Computed values

Q: What does r²SCAN with hybrid band edges give for amorphous Al0.8Hf0.2O1.16N0.29 on GaN (remark: a learned potential made the glass; this method failed a lab check: barrier for electrons)?
A: The electron barrier is 2.015 eV.

Q: What does r²SCAN+rVV10 give for P-3m1 Ag2F(10-10) on F-43m GaP(110) (remark: this method failed a lab check: work of separation)?
A: The work of separation is 1.75 J/m².

Q: What does r2SCAN give for Ru alloyed with H (T = 850 K)?
A: The segregation energy at the deepest site is -0.271 eV and the volume added per dissolved atom is 2.203 Å³.

Q: What does r²SCAN+rVV10 give for cubic CdS(110) deposited on orthorhombic MgTe2O5(001)?
A: The work of separation is 0.33 J/m², the shortest distance across is 2.37 Å and the interface dipole is 0.94 eV.

Task: estimate the HSE06 result for the In0.25Ga0.75As/GaAs(001) heterostructure with an interfacial As atom replaced by Te (1.56×10¹⁴ cm⁻²).
Answer: energy relative to the main interface site (in place of As, in the interior of GaAs) 0.07 eV, energy relative to the main interface site (in place of As, in the second atomic layer of GaAs) 0.03 eV, energy relative to the main interface site (in place of As, in the first atomic layer of In0.25Ga0.75As) 0.00 eV and energy relative to the main interface site (in place of As, in the interior of In0.25Ga0.75As) -0.05 eV

Q: What does r²SCAN+rVV10 give for P213 CoSi(100) on Pnnm FeAs2(101)?
A: The shortest distance across is 2.27 Å and the interface dipole is -0.33 eV.

Q: What does r²SCAN+rVV10 with HSE06 band edges give for cubic HfO2(111) with a cubic HfMo2(111) overlayer (remark: this method failed a lab check: a barrier's change between two metals on one substrate)?
A: The electron barrier is 1.31 eV and the hole barrier is 4.12 eV.

Task: estimate the r²SCAN+rVV10 with HSE06 band edges result for rhombohedral Ga2O3(10-11) with a hexagonal SrPd5(10-10) overlayer (remark: this method failed a lab check: a barrier's change between two metals on one substrate).
Answer: electron barrier 0.90 eV and hole barrier 3.73 eV

Task: estimate the r2SCAN result for the RuTi/a-ZrO2 interface (remark: a learned potential made the glass).
Answer: work function of the parted electrode 3.756 eV and unrelaxed work of separation 3.467 J/m²

Q: What does r²SCAN with hybrid band edges give for amorphous Si0.9Y0.1O1.95 on GaN (remark: a learned potential made the glass; this method failed a lab check: barrier for electrons)?
A: The electron barrier is 3.755 eV.

Q: What does r²SCAN+rVV10 give for Fm-3m LaTe(100) on Fm-3m ZrO2(111)?
A: The shortest distance across is 2.31 Å and the interface dipole is -0.30 eV.

Task: estimate the r²SCAN+rVV10 result for cubic PdAs2(110) deposited on cubic Mo3Ga(110).
Answer: work of separation 3.76 J/m², shortest distance across 2.48 Å and contact potential 0.94 eV